Simulation summary

## Ba2PbCl6 (No. 42)
r2SCAN results
enthalpy of formation: -2.42 eV atom⁻¹

## CaAl2SiO6 (No. 14)
r2SCAN results
enthalpy of formation: -3.29 eV atom⁻¹
experiment: CaAl2SiO6 (pyroxene, C2/c): formation enthalpy -3293.2 kJ/mol (298 K)

## YSn3As4 (I4/mmm)
r2SCAN results
enthalpy of formation: -0.40 eV atom⁻¹

## Bi2InPSe3 (R3m)
rev-vdW-DF2 results
enthalpy of formation: -0.26 eV atom⁻¹

## K2MnAuAs (P4/nmm)
r²SCAN+rVV10 results
enthalpy of formation: -0.43 eV atom⁻¹

## Lu2NbRu2Os (No. 123)
r2SCAN results
enthalpy of formation: -0.43 eV atom⁻¹

## YSc2Se3Cl3 (No. 13)
r²SCAN+rVV10 results
enthalpy of formation: -2.27 eV atom⁻¹

## La2PCl (No. 166)
r²SCAN+rVV10 results
enthalpy of formation: -2.01 eV atom⁻¹

## K2Cd(TeO3)2 (No. 166)
r2SCAN results
enthalpy of formation: -1.44 eV atom⁻¹

## La3SnC (Pm-3m)
r2SCAN results
enthalpy of formation: -0.60 eV atom⁻¹

## CaHfPt2As2 (No. 194)
r2SCAN results
enthalpy of formation: -1.10 eV atom⁻¹

## SrAg (No. 62)
r²SCAN+rVV10 results
enthalpy of formation: -0.26 eV atom⁻¹

## NaCdF3 (No. 62)
r2SCAN results
enthalpy of formation: -2.65 eV atom⁻¹

## BaSnI4 (No. 13)
r²SCAN+rVV10 results
enthalpy of formation: -1.27 eV atom⁻¹

## Li2RhAs (No. 216)
PBE results
enthalpy of formation: -0.55 eV atom⁻¹

## BaPdF6 (R-3)
r2SCAN results
enthalpy of formation: -2.62 eV atom⁻¹

## ZnIn2Se4 (I-4)
optB86b-vdW results
enthalpy of formation: -0.57 eV atom⁻¹

## Ba2ThS6 (No. 137)
r²SCAN+rVV10 results
enthalpy of formation: -1.95 eV atom⁻¹

## YCdSi (P-6m2)
r2SCAN results
enthalpy of formation: -0.46 eV atom⁻¹

## S3Br (P-1)
r²SCAN+rVV10 results
enthalpy of formation: 0.02 eV atom⁻¹

## RaCuP (No. 194)
r²SCAN+rVV10 results
enthalpy of formation: -0.75 eV atom⁻¹

## inverse Heusler Fe2CoSi
r2SCAN results
enthalpy of formation: -0.32 eV atom⁻¹

## Ca2MgTl3 (No. 123)
r2SCAN results
enthalpy of formation: -0.37 eV atom⁻¹

## CuTeSe (P3m1)
r2SCAN results
enthalpy of formation: -0.01 eV atom⁻¹